Computed values

| Formula | Space group | Method | Remark | Heat of formation [eV/atom] |
|---|---|---|---|---|
| hexagonal NiAl<sub>2</sub> | P-62m, no. 189 | AM05 | - | -0.44 |
| orthorhombic NbTa<sub>2</sub>Mo<sub>3</sub> | Cmm2, no. 35 | SevenNet-l3i5 (machine-learned potential) | - | -0.06 |
| tetragonal Zr<sub>4</sub>PtGa | I422, no. 97 | r2SCAN meta-GGA | - | -0.66 |
| tetragonal ordered TiSiTe<sub>0.5</sub>Se<sub>0.5</sub> | P4mm, no. 99 | HSE06 hybrid DFT | doubtful: it includes the strain energy of another functional's geometry | -0.80 |
| hexagonal ScTiN | P-6m2, no. 187 | r2SCAN meta-GGA | - | -1.29 |
| Ti2C | Fd-3m | optB88-vdW | doubtful: it includes the strain energy of another functional's geometry | -0.76 |
| trigonal HfSn<sub>4</sub>S<sub>6</sub>Se<sub>4</sub> | P3m1, no. 156 | r2SCAN+D3(BJ)-ATM | - | -0.74 |
| tetragonal LaAg<sub>3</sub>Ga | I4mm, no. 107 | DFT (PBEsol) | - | -0.27 |
| hexagonal Ba<sub>2</sub>Zn<sub>2</sub>SiPb | P-6m2, no. 187 | mBEEF | - | -0.45 |
| Be2Zn2STe3 | Pmm2 | PET-MAD-S 1.6 (machine-learned potential) | - | -0.61 |
| tetragonal Zr<sub>3</sub>Pd<sub>4</sub>Bi<sub>4</sub> | I-42m, no. 121 | DFT (PBEsol) | - | -0.55 |
| rhombohedral CdHg<sub>6</sub>Se<sub>5</sub>Te<sub>2</sub> | R3m, no. 160 | r2SCAN meta-GGA | - | -0.28 |